rev-vdW-DF2 run on CH₃C(C)NH₂* on Pt(111) finished: shortest bond from adsorbate C to surface Pt = 2.00 Å, longest C-C bond length within the adsorbate = 1.49 Å, C-H bond length within the adsorbate = 1.10 Å, C-N bond length within the adsorbate = 1.33 Å, N-H bond length within the adsorbate = 1.02 Å